Compound  Symmetry  System  Functional  Remark  Isotropic hyperfine parameter a for ²⁷Al [MHz]  b(²⁷Al) = (A∥ − A_iso)/2 [MHz]
wurtzite AlN  P63mc  Zn on Al's site next to a vacancy of N, charge -1, spin 1/2, about Cs symmetry, nucleus: Al with 4 N at 1.87 to 1.89 Å, 3.05 Å from the atom with the most spin  HSE06  the isotropic part lacks core polarization  16.2  1.34